Calculated properties

Mg in place of one Ni atom 3.8 Å below the Si-terminated NiSi2(111) surface by BEEF-vdW on rescaled rev-vdW-DF2 geometries (remark: the same calculation in rev-vdW-DF2 missed its lab check on pure metals; metastable, as a structure with a displaced host atom lies lower) → Mg-for-Ni substitutional energy E_subst (reference states: pure solid Mg, pure ferromagnetic solid Ni) 3.62 eV
amorphous Al2O3 with 7.2 OH per nm², Cl atom (in Cl3Hf; bonded to Hf; Cl-Hf 2.36 Å) of the adsorbed product of the step O-H* + HfCl4 → O-HfCl3* + HCl, coverage 0.90 per nm² by r2SCAN on r2SCAN+rVV10 geometries (remark: one small patch, and a learned potential made the glass; the surface is metastable, as it has a lower form; the product may have lower forms) → Bader charge on Cl in the ground state -0.63 e, net Bader charge of the core-ionized chlorine atom, core-hole charge included 0.09 e, adsorbate Bader electron gain in the core-hole state (overstates charge transfer) 0.22
the gas-phase oxidative addition Ir(Me-amd)(CO)2 + HCl → IrH(Me-amd)Cl(CO)2, Me-amd: N,N'-dimethylacetamidinate by ωB97X-D3(BJ) (remark: the path may end in a higher isomer of the product) → Hirshfeld atomic charge q(Ir) in the product 0.21 e
pristine iridium (111) substrate, C atom (in C10H8Ru; bonded to 2 C and Ru, and to Ir of the surface; one of 2 alike) of reacted RuCp2 (split into C10H8Ru (on Ir) and 2 × H (on Ir)), adsorption density 0.98 nm⁻² by PBEsol ΔSCF on r2SCAN+rVV10 geometries (remark: not checked against measurements; other products may be lower) → C 1s core-electron binding energy shift (ΔCEBE) from C attached to H, 2 C and Ru in an isolated RuCp2 molecule after adding the work function of the surface without adsorbate -0.08 eV
ordered Sc0.125Al0.875N (space group Cm), Ge_Al defect, ordered alloy, Wyckoff position 2a, coordinated by 4 N at an average distance of 1.91 Å by DD-RSH-CAM (remark: a charge may not be stable; this method missed its lab check) → transition level (−/3−) above Ev 5.87 eV, transition level (−/3−) below Ec 0.14 eV
adsorbed CCHC(O)CCHC on Mo(110) by rev-vdW-DF2 (remark: this method missed its lab check) → formation energy taking CH4(g), H2O(g) and H2(g) as reference states 5.20 eV
tantalum carbide (space group Fm-3m), Ti in solid solution, rich conditions defined by equilibrium with the elemental solids or by vacancy formation energies falling to zero, other intermetallic or compound phases disregarded by DFT (r2SCAN) (remark: not checked against measurements) → activation energy for interstitial diffusion at equilibrium under Ta-rich conditions, referenced to the most stable site 11.55 eV, activation energy for interstitial diffusion at equilibrium under C-rich conditions, referenced to the most stable site 12.18 eV
stage-1 rubidium graphite, crystal structure from r²SCAN, cell edges a, b, c in order of increasing length by DFT (PBEsol) → areal ballistic conductance for transport normal to the (111) plane 0.412 ×10¹⁵ S/m²
amorphous InGaZnO4 of low density (5.24 g/cm³), O atom (bonded to 1 In, 1 Ga and 1 Zn; 3.19 Å from the defect) at an O vacancy (charge 0; the missing O was bonded to 1 Ga and 2 Zn; nearest metals Ga at 1.6 Å, Zn at 1.7 Å, Zn at 2.1 Å, Zn at 2.9 Å and Ga at 3.0 Å) by DFT (r2SCAN) (remark: such values missed their lab check; a learned potential made the glass; includes a lasting rearrangement of the glass) → ¹⁷O quadrupole coupling C_Q (eQV_zz/h) 4.00 MHz, electric-field-gradient (EFG) asymmetry η 0.51
SiH4 on clean Ni(100), coverage 1.04 per nm², reacted: split into SiH (on Ni) and 3 × H (on Ni), 3 Si-H bonds opened by r2SCAN+rVV10 → net atomic (Bader) charge on the original adsorbate atoms -0.19 e, adsorption-induced work function change -0.09 eV, absolute value of the Hirshfeld magnetic moment on the adsorbate 0.14 μ_B
HfO2 (polar orthorhombic Pca2₁) doped with Sr on 6.25% of the cation sublattice and charge-balanced by vacancies on 3.12% of O sites, film orientation (001), 0% biaxial strain, Hf30Sr2O62 simulation cell, one quasi-random structure by r2SCAN+rVV10 → mean net Bader charge of Sr 1.59 e, mean net Bader charge of Hf 2.72 e, mean net Bader charge of O -1.37 e
tantalum nitride (space group P-6m2), cleavage along the (11-22) plane, WC structure, interlayer spacing of 1.03 Å at the cut, mixed Ta/N termination on both faces by DFT (r2SCAN) → rigid-body separation energy E_sep at a crack opening of 0.15 Å 0.293 J/m^2, rigid-body separation energy E_sep at a crack opening of 0.3 Å 0.976 J/m^2, rigid-body separation energy E_sep at a crack opening of 0.45 Å 1.833 J/m^2, rigid-body separation energy E_sep at a crack opening of 0.51 Å 2.192 J/m^2, rigid-body separation energy E_sep at a crack opening of 0.6 Å 2.729 J/m^2, rigid-body separation energy E_sep at a crack opening of 0.8 Å 3.849 J/m^2
bare bixbyite In2O3(111), reaction Hf(NMe2)4 → Hf(NMe2)3* + NMe2* (dissociative adsorption), cell cross-section 1.78 nm² parallel to the surface by HSE06-D3(BJ)//r2SCAN+rVV10 (remark: r2SCAN+rVV10 missed its lab check on barriers; a higher saddle may lie on the way; charge probably enters the slab's conduction band, so it's sensitive to the k-mesh and method; the saddle covers only a later part of the step) → energy barrier of the reverse step 1.06 eV
5-fold site on the GaF3(01-12) surface, reaction Ga(CH3)2* + F* + CH4(g) → Ga(CH3)3* + HF(g) at a top Ga atom (originally bonded to 5 F), simulation cell with a 2.01 nm² cross-section parallel to the surface by rev-vdW-DF2//r2SCAN+rVV10 (remark: not checked against measurements; a state may be metastable) → ΔE of ligand uptake 1.92 eV
clean Ge(001)-2×1, reaction SiH2Cl2(g) → SiHCl2* + H* (dissociative adsorption) at the two atoms of one dimer (bare Ge and bare Ge), 2.56 nm² cell by r2SCAN+rVV10 (remark: not checked against measurements) → E_ads before reaction (negative = bound) -0.44 eV, ΔE_rxn from the separated reactants to the product -1.68 eV
the gas-phase dissociative electron attachment e⁻ + SbH2(NH2) → SbH2 + NH2⁻ by ωB97M-V//ωB97X-D3(BJ) (remark: not checked against measurements) → thermochemical threshold Eth(0 K) 1.86 eV
gaseous BiBr⁻, doublet, anion of: bismuth monobromide by PBE0-D3(BJ)//ωB97X-D3(BJ) → quartet–doublet electronic energy gap (EQ − ED) 0.15 eV
bare Cu(111), ordered monolayer of the phosphonic acid C6H6F9O3P (R-PO(OH)2 → RPO3H* + ½ H2, R = 1H,1H,2H,2H-perfluorohexyl), 3.64 molecules per nm², 2 per cell by r2SCAN+rVV10 on rev-vdW-DF2 geometries (remark: not checked against measurements) → average reaction energy per adsorbate (uncoated surface and gas as reference, negative = favourable) -2.06 eV, work function of the bare surface 4.93 eV
amorphous In-Ga-Zn oxide (In:Ga:Zn = 1:1:4), Zn atom (bonded to 5 O; to 4 O without the defect; 3.64 Å from the defect) at an O vacancy (charge +2; the missing O was bonded to 1 In and 3 Zn; nearest metals In at 1.6 Å, Zn at 2.5 Å, Zn at 2.5 Å, Zn at 2.7 Å and Ga at 3.0 Å) by DFT (r2SCAN) (remark: such values missed their lab check; a learned potential made the glass; the sign means little, as η is near 1) → ⁶⁷Zn NQCC (C_Q) 18.3 MHz, electric-field-gradient (EFG) asymmetry η 0.96
non-crystalline Ta2O5 with 4.7 surface OH groups per square nanometer, reaction O-H* + HfI4 → O-HfI3* + HI, at a gas pressure of 10 Pa, in a 1.27 nm² simulation cell by transition-state theory on rev-vdW-DF2//r2SCAN+rVV10 (remark: this method missed its lab check on sticking probabilities; includes a surface proton's move; one patch of a glass that a learned potential made; the slab has a lower form) → log10 of the site-normalised net rate (s⁻¹) at 150 °C, parallel reactions not considered 2.2, log10 of the site-normalised net rate (s⁻¹) at 250 °C, parallel reactions not considered 3.6, log10 of the site-normalised net rate (s⁻¹) at 350 °C, parallel reactions not considered 3.9, log10 of the site-normalised net rate (s⁻¹) at 450 °C, parallel reactions not considered 3.9
aqueous In–As hydrolysis (cluster: In(OH)2(H2O)-AsH2, model for: InAs, reagent: H2O, assisting species: NH3), 3 additional explicit water molecules, 1 M etchant, pathway in which the metal first binds the incoming group by LC-ωPBE-D3(BJ)/SMD//B3LYP-D4 (remark: this method missed its lab check; in ωB97M-V/SMD it lies below a neighboring minimum, so is no barrier from that side; includes the metal's uptake of water; the metal may hold too few waters) → ΔG_TS4 relative to the sum of the isolated reactants (In-As scission, T = 25 °C) 30.0 kJ mol⁻¹
free-standing (100) slab of tetragonal (P42/nmc) HfO2 with 8 cation layers, indexed in a 3.6 × 3.6 × 5.2 Å basis, double-sided HF adsorption, 3 per side per 37 Å² cell by r2SCAN on r2SCAN+rVV10 geometries (remark: not checked against measurements; it may have no barrier to the lower form; rough, as the bare film leaves this phase; only metastable) → E_ads per HF on the clean slab (negative if exothermic) -1.678 eV
low-cristobalite SiO2(101) carrying 4.9 single silanol (≡Si–OH) sites per nm², etch step (*O)3SiH + H2O(g) → (*O)3Si(OH) + H2(g) (H2O replacing H), computational cell spanning 1.63 nm² in the surface plane by rev-vdW-DF2//r2SCAN+rVV10 (remark: not checked against measurements) → adsorption energy E_ads before reaction (negative = exothermic) -0.67 eV, E_rxn (non-interacting products minus non-interacting reactants) -1.08 eV, reaction energy before product desorption (relative to isolated reactants) -1.15 eV, desorption energy of the gas-phase product 0.07 eV
zincblende Si0.5Ge0.5 (space group F-43m), V_Ge–V_Si, an ordered alloy, charge -2, spin 1, about Cs symmetry, nucleus: Si with 3 Ge at 2.47 to 2.62 Å and 2 Si at 2.77 to 2.79 Å, 4.33 Å from the atom with the most spin by hybrid DFT (HSE06) (remark: rough, as it's sensitive to the k-mesh; the isotropic part lacks core polarization) → ²⁹Si principal hyperfine coupling constant (smallest in magnitude) -31.7 MHz, middle principal silicon-29 HFC value by magnitude -32.0 MHz, ²⁹Si A-tensor eigenvalue of greatest magnitude -33.0 MHz